First-principles data

Np4CaO12 (C2/m); DFT-r2SCAN; electron m* (∥ b): 1.8 mₑ; electron effective mass along the c axis: 6.2 mₑ
In2GaNpCl6 (R3); r2SCAN+rVV10; in-plane (ab) electron effective mass: 18 mₑ; electron effective mass along the c axis: 11 mₑ
TlPbSeI (R3m); r2SCAN+rVV10; in-plane (ab) electron effective mass: 0.36 mₑ; electron effective mass along the c axis: 0.69 mₑ
TiCs2Cl2F4 (C2/m); r2SCAN+rVV10; electron mass 2° off the a-axis: 20 mₑ; electron m* (∥ b): 31 mₑ
Ag2KRbBr4 (I222); r2SCAN+rVV10; electron effective mass along the c axis: 0.91 mₑ; electron effective mass along a: 0.92 mₑ; electron m* (∥ b): 0.93 mₑ
C32H28N4NiO8 (P-1); r2SCAN+rVV10; electron mass 2° off the a-axis: 1.1 mₑ; electron effective mass m* along a direction tilted 12° from the reciprocal axis b*: 22 mₑ
Rb2Li3GaO4 (Ibam); DFT-r2SCAN; electron effective mass along the c axis: 0.40 mₑ; electron m* (∥ b): 0.46 mₑ; electron effective mass along a: 0.47 mₑ
InBeRbBr4 (P2_1/m); r2SCAN+rVV10; electron m* (∥ b): 0.95 mₑ; electron mass 18° off the a-axis: 2.0 mₑ; effective electron mass at 18° to the ab-plane normal: 2.3 mₑ
BiSrRaAt (R3m); r2SCAN+rVV10; in-plane (ab) electron effective mass: 0.15 mₑ; electron effective mass along the c axis: 0.21 mₑ
AuBi5Na2O11 (P4/mbm); DFT-r2SCAN; in-plane (ab) electron effective mass: 0.56 mₑ; electron effective mass along the c axis: 0.44 mₑ
TlTbIn2Cl6 (R3); r2SCAN+rVV10; in-plane (ab) electron effective mass: 1.6 mₑ; electron effective mass along the c axis: 0.69 mₑ
Na7H5O (Cmcm); DFT-r2SCAN; electron effective mass along the c axis: 0.45 mₑ; electron effective mass along a: 0.90 mₑ; electron m* (∥ b): 1.9 mₑ